formula, symmetry, theory, result
La2ScAlO, P4/mmm, DFT-r2SCAN, magnitude of the Sc quadrupole coupling constant 38.1 MHz; highest Sc NQR frequency 8.17 MHz; Vzz at the Al nucleus -0.76 ×10²¹ V/m²; ηQ(Al) 0.00; magnitude of the Al quadrupole coupling constant 2.69 MHz; highest Al NQR frequency 0.807 MHz
BaAu5Ga2, Immm, DFT-r2SCAN, imaginary dielectric function ε2 (interband only) at 0.5 eV 51; imaginary dielectric function ε2 (interband only) at 0.75 eV 47; imaginary dielectric function ε2 (interband only) at 1 eV 34; imaginary dielectric function ε2 (interband only) at 1.25 eV 30; imaginary dielectric function ε2 (interband only) at 1.5 eV 24; imaginary dielectric function ε2 (interband only) at 2 eV 20
TaMoSe4, P-6m2, r2SCAN+rVV10, calculated energy gap including spin-orbit interaction 0.00 eV
CeFeI6, P-31m, r2SCAN+U+rVV10, V/N 39.8 A^3/atom
Bi3CmRu4O14, R-3m, DFT-r2SCAN, Fermi-level DOS projected onto Bi 6s orbitals (per eV per Bi atom) 0.027; Fermi-level DOS projected onto Bi 6p orbitals (per eV per Bi atom) 0.067; curium 6d projected DOS at the Fermi energy per eV per curium atom 0.021; curium 5f projected DOS at the Fermi energy per eV per curium atom 0.012; Fermi-level DOS projected onto Ru 4d orbitals (per eV per Ru atom) 0.95; Fermi-level DOS projected onto O 2p orbitals (per eV per O atom) 0.10
Hf6PtAs2, P-62m, DFT-r2SCAN, CIELAB lightness L* 79; CIELAB red-green coordinate a* 2; yellowness (b*) 4; C* 4
Sm3CoAlS7, P63, DFT-r2SCAN, formation enthalpy -1.85 eV/atom
NaCrPu2N4, Cmcm, DFT-r2SCAN, Cr local moment 1.86 μB; Pu local moment 3.89 μB
Cu8Fe2O5(PO4)4, C2, r2SCAN+U, electron density-of-states effective mass 10 m₀; NC (300 K) 8e+20 cm^-3; energy separation to the next conduction band of the same spin 0.00 eV; effective mass of a hole (m*h) 33 m₀; valence-band density-of-states effective mass 14 m₀; Nv at 300 K 1.3e+21 cm^-3
Co12Zn2P7, P-6, DFT-r2SCAN, net spin moment 0.11 μB per atom
La2Cu(SeO3)4, P21/c, r2SCAN+U, avg. Bader charge (La) 2.31 e; avg. Bader charge (Cu) 1.22 e; avg. Bader charge (Se) 2.07 e; avg. Bader charge (O) -1.18 e
ordered RaTe0.75Se0.25, Cmmm, r2SCAN+rVV10 shifted to the HSE06 gap, refractive index at 589 nm for light polarized along a 2.44; refractive index along the b axis at 589 nm 2.43; refractive index nc at 589 nm 2.43
AgRuO4, I-4, DFT-r2SCAN, μ0M 0.12 T; Fermi-level spin polarization 94 %
FeCrF6, R-3, r2SCAN+U, hydrostatic pressure coefficient of the energy gap 8.2 meV/GPa; calculated bandgap volume deformation potential αV -0.25 eV; calculated aV (lowest direct gap) -0.32 eV; fractional change in magnetic moment per fractional change in volume -0.01; bulk modulus B 30.6 GPa
NpOCl, R-3m, r2SCAN+rVV10, effective mass of electrons 1.70 m₀
NiHI3, P-1, r2SCAN+U+rVV10, V/N 28.2 A^3/atom
Li2BaZrS4, I-42m, DFT-r2SCAN, VB1–VB2 splitting 0.31 eV
CsNp2F7, Amm2, r2SCAN+U, largest spin magnetic moment in an atom-centered sphere 3.45 μB; energy difference E_non-AM − EAM between the most stable non-altermagnetic and altermagnetic orders -0.8 meV per magnetic atom
C14H6Br2S4, P21/c, DFT-HSE06, calculated band gap 2.38 eV
Rb3AgGe4, Pmmn, r2SCAN + spin-orbit coupling, valence-band spin-splitting energy 0.00 meV; spin-splitting parameter α of the valence band 0.00 eV Å; spin splitting ΔCB 0.00 meV; spin-splitting coefficient α for conduction electrons 0.00 eV Å
C13H13ClN2O, P-1, r2SCAN+rVV10, effective mass of electrons 5.10 m₀
Y2TeS2, P-3m1, r2SCAN+rVV10, avg. Bader charge (Y) 1.99 e; avg. Bader charge (Te) -1.31 e; avg. Bader charge (S) -1.34 e
Co4As3S5, R3, DFT-r2SCAN, formation enthalpy -0.44 eV/atom
K2CrF6, P63mc, r2SCAN+U, Cr local moment 1.63 μB